{"compound": "one N atom replacing one O atom in amorphous In-Ga-Zn oxide (In:Ga:Zn atomic ratio 1:1:2)", "system": "at an O site originally bonded to In at 2.04 Å, Zn at 2.07 Å, Zn at 2.10 Å, In at 2.17 Å, Fermi level at the conduction band minimum, against ½N2 and ½O2", "method": "HISS", "remark": "a learned potential made the glass; not checked against measurements, and a related check on crystals missed; a single hole may be bound too weakly; one site in one model", "formation energy in charge state 0 [eV]": 4.67}